{"compound": "HoB4", "space_group": "P4/mbm", "method": "DFT (PBE)", "elastic shear modulus [GPa]": 140, "Young's modulus [GPa]": 334}
{"compound": "RuSi4P4", "space_group": "P1", "method": "r2SCAN+rVV10", "crystallographic density Dx [g/cm³]": 3.72, "energy above the lowest-energy combination of other phases [meV atom⁻¹]": -85, "cohesive energy (E_coh) [eV atom⁻¹]": 4.88}
{"compound": "ScWCl6", "space_group": "Fm-3m", "method": "r2SCAN+rVV10", "total magnetic moment per atom [μB/atom]": 0.0}
{"compound": "Gd3Ni2", "space_group": "Pnma", "method": "DFT (PBE)", "crystallographic density Dx [g/cm³]": 8.28, "energy above the lowest-energy combination of other phases [meV atom⁻¹]": 61, "cohesive energy (E_coh) [eV atom⁻¹]": 4.39, "DOS at the Fermi level [per eV per atom]": 0.87}
{"compound": "BaSrDyNbO6", "space_group": "F-43m", "method": "HSE06 hybrid DFT", "mean atomic volume [Å3/atom]": 15}
{"compound": "CsNaCo4As4", "space_group": "P4/mmm", "method": "r2SCAN meta-GGA", "crystallographic density Dx [g/cm³]": 6.01, "energy above the lowest-energy combination of other phases [meV atom⁻¹]": 0, "cohesive energy (E_coh) [eV atom⁻¹]": 3.55, "DOS at the Fermi level [per eV per atom]": 0.35}
{"compound": "Ac2Pt2Sn", "space_group": "P4/mbm", "method": "DFT (PBE)", "ΔEf [eV atom⁻¹]": -1.0}
{"compound": "Co3O5(OH)", "space_group": "Pmn21", "method": "r2SCAN meta-GGA", "bulk modulus B [GPa]": 243}